Crystal; Space group; Functional; Result
orthorhombic YMgInSn; Pmmm; DFT (r2SCAN); "Im ε_inter at ħω = 0.5 eV 44; Im ε_inter at ħω = 0.75 eV 27; Im ε_inter at ħω = 1 eV 25; Im ε_inter at ħω = 1.25 eV 23; Im ε_inter at ħω = 1.5 eV 33; Im ε_inter at ħω = 2 eV 21"
cubic Rh2ZnIn; Fm-3m; DFT (r2SCAN); "Im ε_inter at ħω = 0.5 eV 13; Im ε_inter at ħω = 0.75 eV 14; Im ε_inter at ħω = 1 eV 16; Im ε_inter at ħω = 1.25 eV 17; Im ε_inter at ħω = 1.5 eV 19; Im ε_inter at ħω = 2 eV 20"
tetragonal BaMgZn3; P4_2/mmc; DFT (r2SCAN); "Im ε_inter at ħω = 0.5 eV 91; Im ε_inter at ħω = 0.75 eV 35; Im ε_inter at ħω = 1 eV 25; Im ε_inter at ħω = 1.25 eV 22; Im ε_inter at ħω = 1.5 eV 16; Im ε_inter at ħω = 2 eV 18"
Ca3InGa3; C2/m; DFT (r2SCAN); "Im ε_inter at ħω = 3 eV 12; Im ε_inter at ħω = 5 eV 5.4"
tetragonal ScMnRh2; P4/mmm; DFT (r2SCAN); "Im ε_inter at ħω = 0.5 eV 28; Im ε_inter at ħω = 0.75 eV 38; Im ε_inter at ħω = 1 eV 38; Im ε_inter at ħω = 1.25 eV 27; Im ε_inter at ħω = 1.5 eV 22; Im ε_inter at ħω = 2 eV 16"
B2 HoZn; -; DFT (r2SCAN); "Im ε_inter at ħω = 3 eV 14; Im ε_inter at ħω = 5 eV 5.5"
cubic YHfAl4; F-43m; DFT (r2SCAN); "Im ε_inter at ħω = 0.5 eV 38; Im ε_inter at ħω = 0.75 eV 31; Im ε_inter at ħω = 1 eV 26; Im ε_inter at ħω = 1.25 eV 30; Im ε_inter at ħω = 1.5 eV 35; Im ε_inter at ħω = 2 eV 38"
rhombohedral Sc2MgO; R3m; DFT (r2SCAN); "Im ε_inter at ħω = 3 eV 6.1; Im ε_inter at ħω = 5 eV 5.3"